| Formula | Case | Functional | Remark | log10 of the site-normalised net rate (s⁻¹) at 150 °C, parallel reactions not considered | log10 of the site-normalised net rate (s⁻¹) at 250 °C, parallel reactions not considered | log10 of the site-normalised net rate (s⁻¹) at 350 °C, parallel reactions not considered |
|---|---|---|---|---|---|---|
| clean Ru(0001) | reaction Hf(NEtMe)4 → C12H31HfN4* + H* (by C-H scission; Hf(NEtMe)4 = tetrakis(ethylmethylamido)hafnium) at a full inhibitor layer of acetylacetone (enol) (bound by Hacac → C5H7O2* + ½ H2; 2.5 per nm²), less one molecule per cell,, A = 1.57 nm², P = 10 Pa | transition-state theory on r2SCAN+rVV10 | not checked against measurements; a product has no bond to the surface, and might desorb; assumes that the H is carried off; with estimated vibrations | 1.5 | -0.1 | -1.2 |
| amorphous SiO<sub>2</sub> with 4.1 OH/nm² | reaction O-H* + HfI4 → O-HfI3* + HI at a full inhibitor layer of acetic acid (bound by AcOH + OH* → C2H3O2* + H2O; 3.4 per nm²), A = 1.45 nm², P = 10 Pa | transition-state theory on rev-vdW-DF2//r2SCAN+rVV10 | not checked against measurements; a higher saddle may lie on the way; an unconfirmed saddle; one patch of a glass that a learned potential made; the slab has a lower form; with estimated vibrations | 2.7 | 2.3 | 1.9 |